- Si¹⁺–O–Si⁴⁺ pathway for silicon migration (across 17, Si–O–Si angle of 139°) in model A of the interface between (111) silicon and SiO2: HSE06 energy of formation relative to the atom in the silicon crystal 3.47 eV, hop reaction energy (EFS − EIS) 0.752 eV, diffusion barrier 1.31 eV
- P jump along Si(0)-Si(2+)-O in model A of the SiO2/Si(001) interface (entry 20, Si-Si bond length 2.36 Å, Si-O-Si bond angle 139°) at an applied strain of -11.0%: PET-MAD (a learned potential) energy of formation relative to the atom in the silicon crystal 2.41 eV, hop reaction energy (EFS − EIS) -0.938 eV